r²SCAN+rVV10 run on otherwise uncovered (10-10) surface of In0.25Ga0.75N, reaction CH3* + H* → CH4(g) (recombinative desorption) at two bonded surface atoms (Ga-CH3 and N-H), 1.39 nm² supercell (remark: one random arrangement of the alloy) finished: Bader charge of the reacting Ga atom at the transition state = 1.63 e, Bader charge of the reacting N atom at the transition state = -1.57 e, Bader charge of the reacting H atom at the transition state = 0.34 e, Bader charge of the reacting C atom at the transition state = -0.45 e
r²SCAN+rVV10 run on pristine β-Ga2O3(010), ligand transfer O* + MoF6 → O-MoF5* + F*, which hands F to a top Ga atom (originally bonded to 3 O), 1.37 nm² supercell (remark: the surface is metastable, as it has a lower form) finished: Bader charge of the reacting Ga atom at the transition state = 1.98 e, Bader charge of the reacting O atom at the transition state = -1.20 e, Bader charge of the reacting Mo atom at the transition state = 3.11 e, Bader charge of the reacting F atom at the transition state = -0.73 e
r²SCAN+rVV10 run on clean GaP(001)-(2×4) in the mixed-dimer model, reaction AsH3(g) → AsH2* + H* (dissociative adsorption; AsH2 goes to the Ga atom and H to the P atom) at the two atoms of one dimer (bare Ga and bare P), 2.36 nm² supercell finished: Bader charge of the reacting Ga atom at the transition state = 0.43 e, Bader charge of the reacting P atom at the transition state = -0.76 e, Bader charge of the reacting As atom at the transition state = 0.35 e, Bader charge of the reacting H atom at the transition state = 0.03 e
r²SCAN+rVV10 run on otherwise uncovered (11-20) surface of GaN, reaction NH2* → NH* + H* (decomposition of an adsorbed fragment; the group's H moves to a surface N atom that is three or more bonds from its site, and its N atom bonds to a surface Ga atom that is two bonds from its site) at two bonded surface atoms (Ga-NH2 and N-H), 1.14 nm² supercell finished: Bader charge of the reacting Ga atom at the transition state = 1.60 e, Bader charge of the reacting H atom at the transition state = 0.50 e